| Compound | System | Theory | Remark | Electron conductivity effective mass [m_e] | Bare plasma frequency ωp [eV] |
|---|---|---|---|---|---|
| lutetium-doped R3m InGaZnO4 with a dopant concentration of 3.1×10²¹ cm⁻³ (25% of the zinc sites) | crystal with separate Ga and Zn layers, neutral dopants in a periodic supercell, undoped r2SCAN lattice parameters, without SOC | LAK on r2SCAN geometries | the same calculation in HSE06 missed its lab check | 0.645 | 2.56 |
| Ia-3 In2O3 containing 1.9×10²¹ Ti atoms/cm³ in place of 6.25% of the In atoms | uncharged dopants in a regular array, each next to 6 oxygen atoms, r2SCAN lattice as before doping, point symmetry 2 at the dopant, SOC ignored | LAK on r2SCAN geometries | the same calculation in HSE06 missed its lab check; another form is close in energy, and other methods may prefer it; the mass is rough, as the band is strongly mixed | 0.644 | 2.02 |
| tantalum-doped R3m InGaZnO4 with a dopant concentration of 3.1×10²¹ cm⁻³ (25% of the zinc sites) | layered Ga/Zn ordering, periodically repeated neutral impurities of Cs symmetry, r2SCAN lattice of the pure host crystal, spin-orbit coupling not included | HSE06 on r2SCAN geometries | this method missed its lab check; another form is close in energy, and other methods may prefer it | 0.732 | 3.40 |
| 3C-SiC (F-43m) with P on 6.25% of the C sites (3.0×10²¹ cm⁻³) | periodic array of neutral dopants, at the undoped r2SCAN lattice, no spin-orbit coupling | DFT-r2SCAN | the same calculation in HSE06 missed its lab check | 0.412 | 3.18 |
| aluminum-doped R3m InGaZnO4 with a dopant concentration of 3.1×10²¹ cm⁻³ (25% of the zinc sites) | crystal with separate Ga and Zn layers, neutral dopants in a periodic supercell, undoped r2SCAN lattice parameters, without SOC | HSE06 on r2SCAN geometries | this method missed its lab check | 0.616 | 2.62 |
| yttrium-doped R3m InGaZnO4 with a dopant concentration of 3.1×10²¹ cm⁻³ (25% of the zinc sites) | crystal with separate Ga and Zn layers, neutral dopants in a periodic supercell, undoped r2SCAN lattice parameters, without SOC | DFT-r2SCAN | the same calculation in HSE06 missed its lab check | 0.658 | 2.54 |
| tantalum-doped R3m InGaZnO4 with a dopant concentration of 3.1×10²¹ cm⁻³ (25% of the indium sites) | crystal with separate Ga and Zn layers, neutral dopants in a periodic supercell, undoped r2SCAN lattice parameters, without SOC | HSE06 on r2SCAN geometries | this method missed its lab check | 0.736 | 2.40 |
| InAs (F-43m) with Sn replacing 1.56% of the In atoms (2.8×10²⁰ cm⁻³) | neutral dopant repeated periodically, cell clamped at the dopant-free r2SCAN+rVV10 lattice, SO coupling ignored | LAK on r2SCAN geometries | the same calculation in HSE06 missed its lab check; the sampled k-points may miss some valleys | 0.257 | 1.22 |